Pt(111)/wz-ZnO(0001)/Pt(111) heterostructure under short-circuit conditions, 8 cation planes thick, fcc Pt strained to fit the film, abrupt single-domain model, at the interface that the polarization points away from by r²SCAN+rVV10 (remark: not checked against measurements) → areal number density of film O to electrode Pt contacts 11.1 per nm², shortest contact distance between film O and electrode Pt atoms 2.17 Å, mean contact distance between the film's oxygen and the electrode's platinum atoms 2.17 Å, areal number density of film Zn to electrode Pt contacts 3.7 per nm², shortest contact distance between film Zn and electrode Pt atoms 2.65 Å, mean contact distance between the film's zinc and the electrode's platinum atoms 2.65 Å
Pt(001)/P4mm-BaTiO3(001)/Pt(001) junction in short circuit, 13 cation planes thick, ending in TiO2, fcc Pt strained to fit the film, abrupt single-domain model, at the interface that the polarization points away from by r²SCAN+rVV10 (remark: not checked against measurements) → areal number density of film O to electrode Pt contacts 12.7 per nm², shortest contact distance between film O and electrode Pt atoms 2.11 Å, mean contact distance between the film's oxygen and the electrode's platinum atoms 2.11 Å, areal number density of film Ti to electrode Pt contacts 25.4 per nm², shortest contact distance between film Ti and electrode Pt atoms 2.90 Å, mean contact distance between the film's titanium and the electrode's platinum atoms 2.90 Å